First-principles data

crystal & system & method & result \\
\hline
intermediate in the aqueous cleavage of the Si-Br bond of Si(SiH3)3-Br (a cluster model of silicon after a halogen's etch) by HF2⁻ & 1 further explicit water, etchant at 1 mol/L, associative path; at this point: adduct & ωB97M-V/SMD//B3LYP-D4 & Si-Br Wiberg bond order (bond to the leaving group) 0.31; intrinsic atomic orbital charge on the central Si 0.39 e; intrinsic atomic orbital charge on the leaving Br -0.66 e; Si-F Wiberg bond order (new bond) 0.41 \\
intermediate in the aqueous cleavage of the Si-Br bond of Si(SiH3)3-Br (a cluster model of silicon after a halogen's etch) by water & 6 further explicit waters, in pure water, associative path; at this point: adduct & ωB97M-V/SMD//B3LYP-D4 & Si-Br Wiberg bond order (bond to the leaving group) 0.25; intrinsic atomic orbital charge on the central Si 0.35 e; intrinsic atomic orbital charge on the leaving Br -0.69 e; Si-O Wiberg bond order (new bond) 0.49 \\